[r²SCAN] Cs3(OH)3·2H2O (space group Amm2, no. 38): ε_∞ = 2.59
[r²SCAN] (H3O)Cl·H2O (space group Pm, no. 6): ε_∞ = 2.30
[r²SCAN] Li2MgGeO4 (lithium magnesium germanate) (space group Pc, no. 7): ε_∞ = 2.79, frequency of the softest optical mode at the Brillouin-zone center = 139 cm^-1, highest zone-centre vibrational frequency including the LO shift = 837 cm^-1
[r²SCAN] VO2F (vanadium dioxyfluoride) (space group Cmcm, no. 63): ε_∞ = 4.96